Computed values

PBEsol on HSE06 geometries predicts that the Si_Al–O_i pair in alpha-aluminum oxide in R-3c (charge 0, spin 1/2, about C1 symmetry, nucleus: Al with 6 O at 1.83 to 2.06 Å, 2.31 Å from the atom with the most spin) (remark: this charge is never the stable one; the isotropic part lacks core polarization) has an isotropic ²⁷Al hyperfine coupling a of -14.4 MHz and an axial ²⁷Al hyperfine coupling b (A∥ = a + 2b) of 0.94 MHz.
DD-PBE0 on HSE06 geometries predicts that the Ti_Al–Zr_Al pair in 2H-aluminum nitride (charge 0, spin 1, about Cs symmetry, nucleus: Al with 4 N at 1.88 to 1.91 Å, 3.02 Å from the atom with the most spin, mean of 2 alike) (remark: the ground state is unsure; the isotropic part lacks core polarization) has an isotropic ²⁷Al hyperfine coupling a of 5.22 MHz and an axial ²⁷Al hyperfine coupling b (A∥ = a + 2b) of 0.52 MHz.